First-principles data

[r²SCAN] GdEuN2 in P4/nmm: shear modulus = 84 GPa, E = 211 GPa